DFT results

Calculations on NiCdP2O7 (space group C2, no. 5) with r2SCAN+U, with HSE06's ε∞ yield a total (electronic + ionic) dielectric constant of 9.
With Meep, on r2SCAN, we obtain for Mn6ZrGe6 (space group P6/mmm, no. 191) a photomask dense-line image contrast of 92.7 % and a mask's best-focus shift between two pitches of 7.4 nm.
Calculations on Ti3SnO8 (space group P2) with r2SCAN yield a CBM effective mass of 1.71 m₀.
With r2SCAN, we obtain for Pd5ZnSe (space group P4/mmm) a bulk modulus B of 152 GPa.
Calculations on scheelite-type VLuO4 (space group I4_1/a, no. 88) with r2SCAN yield a r2SCAN-BTE phonon thermal conductivity at 300 K, maximised over all directions of 6.73 W/m-K and a lattice thermal conductivity enhancement on isotopic purification at 300 K (r2SCAN) of 0.05 %.
Calculations on the Co6Ta2B(211) surface (space group Fm-3m, no. 225) with r2SCAN yield a WF of 4.6 eV.
Calculations on Au3Ba2Si (space group Fmmm, no. 69) with Eliashberg theory (on r2SCAN's linear response, with PBEsol's spin-orbit correction) yield a linear specific heat coefficient γel (r2SCAN, incl. any SOC correction) of 12.53 mJ/(mol K²), an anisotropic Eliashberg Tc (r2SCAN, with any spin-orbit correction) of 0.8 K, a λe-ph of 0.50, an isotropic Migdal–Eliashberg critical temperature of 0.7 K, a r2SCAN London penetration depth λL in the clean limit, including any SOC correction of 100 nm and a r2SCAN superconducting coherence length in the clean limit, including any spin-orbit correction of 423 nm.
With r2SCAN, we obtain for the Ga2SrGe2O8(102) surface (space group P2_1/c, no. 14) a γ_surf of 0.8 J/m².
With r2SCAN, we obtain for the ZnV3(310) surface (space group Pm-3n, no. 223) a γ_surf of 2.3 J/m².
With anisotropic Eliashberg theory in r2SCAN, we obtain for zeta-Ti4N3 an anisotropic Eliashberg Tc (r2SCAN, with any spin-orbit correction) of 3.1 K.
Calculations on Ni3Fe2(SeO3)6·2H2O (space group P-1, no. 2) with r2SCAN+U with the gap of HSE06, with independent particles yield a k (film, λ = 193 nm) of 0.67 and a n_film(193 nm) of 2.40.
Calculations on the Al3Ti4(21-30) surface (space group P6/mmm, no. 191) with r2SCAN yield a γ_surf of 2.1 J/m².
Calculations on CaLiAs (space group Pnma, no. 62) with strained cells' levels (r2SCAN, without spin-orbit coupling) yield a hole deformation potential Ξh of 2.5 eV.
Calculations on NaSbTeO6 (space group P-31c) with HSE06 yield a calculated smallest direct band-gap energy Eg,dir of 4.63 eV.
Calculations on the GaMo5C2(013) surface (space group Immm, no. 71) with r2SCAN yield a WF of 3.9 eV.
With HSE06, we obtain for HfTe4 (space group P4/mcc, no. 124) a net spin moment of 0.0 μ_B/atom.